Calculated properties

[scalar-relativistic PBE0] isolated system of one neutral potassium atom and one neutral vanadium atom, lowest electronic state found, classical scattering by the repulsive part of the potential, by centre-of-mass energy (remark: not checked against measurements): elastic momentum-transfer cross section Qm at 100 eV = 3.34 Å², elastic momentum-transfer cross section Qm at 300 eV = 1.91 Å², elastic momentum-transfer cross section Qm at 1000 eV = 0.955 Å², elastic momentum-transfer cross section Qm at 3000 eV = 0.440 Å²
[scalar-relativistic LDA] isolated system of one neutral chlorine atom and one neutral strontium atom, lowest electronic state found, classical scattering by the repulsive part of the potential, by centre-of-mass energy (remark: not checked against measurements): elastic momentum-transfer cross section Qm at 100 eV = 4.18 Å², elastic momentum-transfer cross section Qm at 300 eV = 2.45 Å², elastic momentum-transfer cross section Qm at 1000 eV = 1.17 Å², elastic momentum-transfer cross section Qm at 3000 eV = 0.559 Å²
[scalar-relativistic PBE0] an isolated pair of neutral Fe and Ba atoms, lowest electronic state found, classical scattering by the repulsive part of the potential, by centre-of-mass energy (remark: not checked against measurements): elastic momentum-transfer cross section Qm at 100 eV = 4.16 Å², elastic momentum-transfer cross section Qm at 300 eV = 2.70 Å², elastic momentum-transfer cross section Qm at 1000 eV = 1.52 Å², elastic momentum-transfer cross section Qm at 3000 eV = 0.804 Å²
[scalar-relativistic ωB97M-V] an isolated pair of neutral Sr and Mo atoms, lowest electronic state found, classical scattering by the repulsive part of the potential, by centre-of-mass energy (remark: not checked against measurements): elastic momentum-transfer cross section Qm at 100 eV = 4.81 Å², elastic momentum-transfer cross section Qm at 300 eV = 3.07 Å², elastic momentum-transfer cross section Qm at 1000 eV = 1.67 Å², elastic momentum-transfer cross section Qm at 3000 eV = 0.866 Å²
[scalar-relativistic PBE0] an isolated pair of neutral Hf and Bi atoms, lowest electronic state found, classical scattering by the repulsive part of the potential, by centre-of-mass energy (remark: not checked against measurements): elastic momentum-transfer cross section Qm at 100 eV = 6.06 Å², elastic momentum-transfer cross section Qm at 300 eV = 3.92 Å², elastic momentum-transfer cross section Qm at 1000 eV = 2.29 Å², elastic momentum-transfer cross section Qm at 3000 eV = 1.33 Å²
[scalar-relativistic ωB97M-V] isolated system of one neutral germanium atom and one neutral selenium atom, lowest electronic state found, classical scattering by the repulsive part of the potential, by centre-of-mass energy (remark: not checked against measurements): elastic momentum-transfer cross section Qm at 100 eV = 3.90 Å², elastic momentum-transfer cross section Qm at 300 eV = 2.44 Å², elastic momentum-transfer cross section Qm at 1000 eV = 1.37 Å², elastic momentum-transfer cross section Qm at 3000 eV = 0.709 Å²
[scalar-relativistic LDA] isolated system of one neutral aluminum atom and one neutral germanium atom, lowest electronic state found, classical scattering by the repulsive part of the potential, by centre-of-mass energy (remark: not checked against measurements): elastic momentum-transfer cross section Qm at 100 eV = 3.06 Å², elastic momentum-transfer cross section Qm at 300 eV = 1.79 Å², elastic momentum-transfer cross section Qm at 1000 eV = 0.900 Å², elastic momentum-transfer cross section Qm at 3000 eV = 0.414 Å²
[scalar-relativistic r2SCAN] an isolated pair of neutral Ti and Tc atoms, lowest electronic state found, classical scattering by the repulsive part of the potential, by centre-of-mass energy (remark: not checked against measurements): elastic momentum-transfer cross section Qm at 100 eV = 3.55 Å², elastic momentum-transfer cross section Qm at 300 eV = 2.34 Å², elastic momentum-transfer cross section Qm at 1000 eV = 1.33 Å², elastic momentum-transfer cross section Qm at 3000 eV = 0.675 Å²
[scalar-relativistic MP2] isolated system of one neutral potassium atom and one neutral indium atom, lowest electronic state found, classical scattering by the repulsive part of the potential, by centre-of-mass energy (remark: not checked against measurements): elastic momentum-transfer cross section Qm at 100 eV = 4.52 Å², elastic momentum-transfer cross section Qm at 300 eV = 2.64 Å², elastic momentum-transfer cross section Qm at 1000 eV = 1.39 Å², elastic momentum-transfer cross section Qm at 3000 eV = 0.685 Å²
[scalar-relativistic MP2] isolated system of one neutral sodium atom and one neutral scandium atom, lowest electronic state found, classical scattering by the repulsive part of the potential, by centre-of-mass energy (remark: not checked against measurements): elastic momentum-transfer cross section Qm at 100 eV = 2.92 Å², elastic momentum-transfer cross section Qm at 300 eV = 1.49 Å², elastic momentum-transfer cross section Qm at 1000 eV = 0.689 Å², elastic momentum-transfer cross section Qm at 3000 eV = 0.292 Å²
[scalar-relativistic MP2] an isolated pair of neutral Be and Co atoms, lowest electronic state found, classical scattering by the repulsive part of the potential, by centre-of-mass energy (remark: not checked against measurements; less sure, as one determinant describes the pair poorly; far from CCSD(T), as second order isn't enough): elastic momentum-transfer cross section Qm at 100 eV = 1.59 Å², elastic momentum-transfer cross section Qm at 300 eV = 0.873 Å², elastic momentum-transfer cross section Qm at 1000 eV = 0.369 Å², elastic momentum-transfer cross section Qm at 3000 eV = 0.147 Å²
[scalar-relativistic PBE0] an isolated pair of neutral He and Sr atoms, lowest electronic state found, classical scattering by the repulsive part of the potential, by centre-of-mass energy (remark: not checked against measurements): elastic momentum-transfer cross section Qm at 100 eV = 1.70 Å², elastic momentum-transfer cross section Qm at 300 eV = 0.810 Å², elastic momentum-transfer cross section Qm at 1000 eV = 0.299 Å², elastic momentum-transfer cross section Qm at 3000 eV = 0.103 Å²
[scalar-relativistic Hartree-Fock] an isolated pair of neutral Ga and Os atoms, lowest electronic state found, classical scattering by the repulsive part of the potential, by centre-of-mass energy (remark: not checked against measurements): elastic momentum-transfer cross section Qm at 100 eV = 4.61 Å², elastic momentum-transfer cross section Qm at 300 eV = 2.92 Å², elastic momentum-transfer cross section Qm at 1000 eV = 1.66 Å², elastic momentum-transfer cross section Qm at 3000 eV = 0.937 Å²
[scalar-relativistic ωB97M-V] isolated system of one neutral calcium atom and one neutral nickel atom, lowest electronic state found, classical scattering by the repulsive part of the potential, by centre-of-mass energy (remark: not checked against measurements): elastic momentum-transfer cross section Qm at 100 eV = 3.01 Å², elastic momentum-transfer cross section Qm at 300 eV = 1.83 Å², elastic momentum-transfer cross section Qm at 1000 eV = 0.998 Å², elastic momentum-transfer cross section Qm at 3000 eV = 0.495 Å²
[scalar-relativistic r2SCAN] an isolated pair of neutral Na and Mo atoms, lowest electronic state found, classical scattering by the repulsive part of the potential, by centre-of-mass energy (remark: not checked against measurements): elastic momentum-transfer cross section Qm at 100 eV = 3.48 Å², elastic momentum-transfer cross section Qm at 300 eV = 1.92 Å², elastic momentum-transfer cross section Qm at 1000 eV = 0.954 Å², elastic momentum-transfer cross section Qm at 3000 eV = 0.447 Å²
[scalar-relativistic ωB97M-V] isolated system of one neutral titanium atom and one neutral nickel atom, lowest electronic state found, classical scattering by the repulsive part of the potential, by centre-of-mass energy (remark: not checked against measurements): elastic momentum-transfer cross section Qm at 100 eV = 2.99 Å², elastic momentum-transfer cross section Qm at 300 eV = 1.85 Å², elastic momentum-transfer cross section Qm at 1000 eV = 1.01 Å², elastic momentum-transfer cross section Qm at 3000 eV = 0.520 Å²